When the Nb-S pair (Nb_Hf–S_O) in monoclinic HfO2 (charge 0, spin 1/2, on the O site with 3 Hf at a mean 2.08 Å, about C1 symmetry, nucleus: O with 1 Nb at 2.11 Å and 3 Hf at 2.15 to 2.24 Å, 2.11 Å from the atom with the most spin, the lower in isotropic coupling's size of 2 such) is calculated with hybrid DFT (HSE06), the ¹⁷O principal hyperfine coupling constant (smallest in magnitude) is 2.36 MHz, the principal component of A(¹⁷O) with the second-largest magnitude is 2.71 MHz, the largest-magnitude principal value of the ¹⁷O hyperfine tensor is -6.45 MHz and the core spin-polarisation contribution to A_iso(¹⁷O) is 0.75 MHz.

We ran hybrid DFT (HSE06) on Cl on O's site next to interstitial H in monoclinic ZrO2 (P21/c) (charge -1, spin 1/2, on the O site with 3 Zr at a mean 2.09 Å, about C1 symmetry, nucleus: O with 4 Zr at 2.12 to 2.27 Å, 2.12 Å from the atom with the most spin) and found that its ¹⁷O principal hyperfine coupling constant (smallest in magnitude) is 6.47 MHz, its principal component of A(¹⁷O) with the second-largest magnitude is 8.79 MHz, its largest-magnitude principal value of the ¹⁷O hyperfine tensor is -10.9 MHz and its core spin-polarisation contribution to A_iso(¹⁷O) is 2.93 MHz.

When Ca on Ga's site next to Li on Ga's site in beta-Ga2O3 (C2/m) (charge 0, spin 1/2, on the Ga site with 4 O at a mean 1.84 Å and the Ga site with 6 O at a mean 2.00 Å, about C1 symmetry, nucleus: O with 1 O at 1.31 Å, 1 Li at 1.92 Å and 1 Ga at 2.00 Å, 1.31 Å from the atom with the most spin) is calculated with hybrid DFT (HSE06), the ¹⁷O principal hyperfine coupling constant (smallest in magnitude) is 33.5 MHz, the principal component of A(¹⁷O) with the second-largest magnitude is 38.1 MHz, the largest-magnitude principal value of the ¹⁷O hyperfine tensor is -194 MHz and the core spin-polarisation contribution to A_iso(¹⁷O) is 62.8 MHz.